{"compound": "Ca(OH)₂-II", "system": "(1 0 0) surface", "observed": "Ca(OH)2 (P-3m1): mean surface energy 1.18 J/m² (heat of solution)", "method": "r2SCAN+rVV10", "specific surface energy [J/m2]": 0.61}
{"compound": "cubic CaMo₂O₄", "space_group": "Fd3̄m, no. 227", "method": "G0W0 from HSE06", "smallest direct QP gap between same-spin bands from one-shot GW on HSE06 [eV]": 3.48, "CBM exchange splitting (G0W0, HSE06 starting point) [eV]": 0.00, "QP energy gap Eg from HSE06-based G0W0 [eV]": 3.39, "VBM exchange splitting ΔEex (G₀W₀/HSE06) [eV]": 0.00}
{"compound": "ZrCuSiAs-type LaMnAsO", "method": "r2SCAN meta-GGA", "shear modulus G [GPa]": 43, "Young's modulus [GPa]": 108}
{"compound": "rhombohedral AlSiTe", "space_group": "R3̄m, no. 166", "method": "r2SCAN meta-GGA", "net magnetization [μB per atom]": 0.00}
{"compound": "Ti2Ni", "space_group": "I4/mmm", "system": "(103) surface, no spin", "method": "r2SCAN meta-GGA", "work function Φ [eV]": 4.20}
{"compound": "rhombohedral SrPb₂SnTe₄", "space_group": "R3̄m, no. 166", "method": "HSE06 hybrid DFT", "computed electronic band gap [eV]": 1.21}
{"compound": "γ-GeTe", "system": "spin polarisation off", "method": "r2SCAN+rVV10", "computed minimum direct band gap [eV]": 0.27}
{"compound": "tetragonal LiScSn", "space_group": "P4/nmm, no. 129", "method": "r2SCAN meta-GGA", "shear modulus G [GPa]": 35, "Young's modulus [GPa]": 87}
{"compound": "hexagonal Sc₃In", "system": "(101̄3) surface", "method": "r2SCAN meta-GGA", "work function Φ [eV]": 3.52}
{"compound": "triclinic Fe₃₂O₃₅", "space_group": "P1, no. 1", "method": "r2SCAN+U", "formation energy from the elements [eV atom⁻¹]": -1.46}
{"compound": "cubic BaZrO₃", "space_group": "Pm3̄m, no. 221", "method": "TASK", "computed Eg^dir − Eg (TASK) [eV]": 0.20}
{"compound": "Mg5Se4S", "space_group": "Immm", "method": "HSE06 hybrid DFT", "computed minimum direct band gap [eV]": 2.69, "computed band gap in the presence of spin-orbit coupling [eV]": 2.64}
{"compound": "tetragonal CaMn₂SnO₆", "space_group": "P4₂/n, no. 86", "method": "r2SCAN+U", "net magnetization [μB per atom]": 0.80}
{"compound": "half-Heusler ScPdSb", "space_group": "F4̄3m, no. 216", "method": "r2SCAN+rVV10", "relative total energy ΔE of the PbFCl-type polymorph [meV atom⁻¹]": 124}
{"compound": "B1 LuTe", "method": "r2SCAN meta-GGA", "shear modulus G [GPa]": 21.5, "Young's modulus [GPa]": 59}
{"compound": "orthorhombic MoMnP", "space_group": "Pnma, no. 62", "system": "(1 1 2) surface", "method": "r2SCAN meta-GGA", "work function Φ [eV]": 4.24}
{"compound": "orthorhombic KNOF₂", "space_group": "Pnma, no. 62", "method": "r2SCAN meta-GGA", "computed electronic band gap [eV]": 3.77}
{"compound": "PbTiO4", "space_group": "I41md", "method": "r2SCAN+U", "formation energy from the elements [eV atom⁻¹]": -2.11}
{"compound": "orthorhombic Li₄CdO₃", "space_group": "Imm2, no. 44", "method": "r2SCAN meta-GGA", "volume per atom [A^3/atom]": 10.5}
{"compound": "monoclinic AlSb₂S₄Br", "space_group": "C2/m, no. 12", "method": "diffusion Monte Carlo on cohesion (with LDA's fixed nodes, against r2SCAN+rVV10)", "DMC correction to the cohesive energy [eV atom⁻¹]": -0.16}
{"compound": "ScFe6Ga6", "space_group": "Immm", "system": "u: 6.6, j: 0.7, double counting: fixed, bands: pbesol, kelvin: 600", "method": "PBEsol+DMFT at 600 K with U = 6.6 eV, J = 0.7 eV and a fixed double counting, paramagnetic", "paramagnetic DMFT band gap [eV]": 0.0, "mass enhancement m*/m from DFT+DMFT": 3.15, "electronic specific heat coefficient γ per formula unit from dynamical mean-field theory [mJ/(mol K²)]": 203.6, "maximum persistent local moment μ_loc (one Cartesian component, paramagnetic DMFT) [μB]": 1.33, "largest instantaneous local magnetic moment along one axis from DMFT [μB]": 2.08}
{"compound": "MgSn2O3", "space_group": "Pnma", "method": "HSE06 hybrid DFT", "formation energy from the elements [eV atom⁻¹]": -1.68}
{"compound": "V9O17", "space_group": "P-1", "method": "r2SCAN+U", "incompressibility [GPa]": 214}
{"compound": "orthorhombic NbRuSi", "space_group": "Ima2, no. 46", "method": "r2SCAN meta-GGA", "crystal density [g/cm^3]": 8.40, "E_compound − E_competing phases [meV atom⁻¹]": 20, "cohesive energy per atom [eV atom⁻¹]": 6.51, "DOS at EF [per eV per atom]": 0.63}
{"compound": "orthorhombic Li₂Al₂SiO₆", "space_group": "C222, no. 21", "method": "r2SCAN meta-GGA", "crystal density [g/cm^3]": 2.32, "E_compound − E_competing phases [meV atom⁻¹]": 44, "cohesive energy per atom [eV atom⁻¹]": 5.89}
{"compound": "tetragonal MgBeSi₂P₄", "space_group": "I4̄, no. 82", "method": "AFQMC on the volume (with the RPA's size correction)", "AFQMC bulk modulus [GPa]": 91.7, "AFQMC atomic volume [A^3/atom]": 18.62, "AFQMC volume correction [%]": -0.7}
{"compound": "cubic MgCu₄Sn", "space_group": "F4̄3m, no. 216", "method": "r2SCAN meta-GGA", "shear modulus G [GPa]": 64, "Young's modulus [GPa]": 162}
{"compound": "Mg(OH)F", "space_group": "Pnma", "observed": "Mg(OH)F (phase not stated): density 2.743 g/cm³ (X-ray density, X-ray cell volume)", "method": "derived from the RPA on the volume (on r2SCAN's orbitals)", "mass density ρ within the random phase approximation (RPA) [g/cm^3]": 2.778}
{"compound": "CoSb2O3Br2", "space_group": "P-1", "method": "the RPA on the spins' coupling (on r2SCAN+U's orbitals)", "remark": "too small to rank the orders", "FM stabilisation energy in the random-phase approximation (RPA) [meV per magnetic atom]": -3}
{"compound": "tetragonal HfAu", "space_group": "P4/nmm, no. 129", "method": "optB86b-vdW", "formation energy from the elements [eV atom⁻¹]": -0.57}
{"compound": "orthorhombic Hf₂ZrN₄", "space_group": "Cmcm, no. 63", "method": "HSE06 hybrid DFT", "computed electronic band gap [eV]": 0.71}
{"compound": "monoclinic La₂SnTe", "space_group": "C2/c, no. 15", "method": "r2SCAN meta-GGA", "volume per atom [A^3/atom]": 35.5}